Crystal	Symmetry	Case	Functional	Remark	Result
C₆H₁₄AuN₄O₁₂	P1̄	-	HSE06+D3(BJ)	doubtful: it includes the strain energy of another functional's geometry	enthalpy of formation -0.8 eV/atom
KRbU₂O₆ (potassium rubidium uranium oxide)	Fm3̄m	+2% uniaxial deformation along [111]	HSE06	-	maximum local spin moment 0.876 Bohr magnetons
HfMo₆P₄ (hafnium molybdenum phosphide)	P6̄m2	under an applied pressure of 3 GPa	r²SCAN	-	calculated energy gap 0.0 eV
Ca₂AsH	P4/nmm	in the Ca₂SbH lattice	PBEsol+SOC	-	calculated lowest direct band-gap energy E_dir 1.518 eV
TaPd intermetallic	R3̄m	-	vdW-DF3-opt1	-	K0 212 GPa
PtNi₃Ge₂Si₂	Pm	-	LDA	doubtful: it includes the strain energy of another functional's geometry	enthalpy of formation -0.5 eV/atom
MoPbO2	P3m1	-	LDA	-	DOS near EF (about ±0.2 eV) 0.437 states/eV per atom; mean carrier speed at the Fermi energy 5.299 10⁵ m/s
C₆H₁₀Cl₄N₄Pd	P1̄	under an applied pressure of 1.5 GPa	DD-RSH-CAM	-	calculated lowest direct band-gap energy E_dir 5.954 eV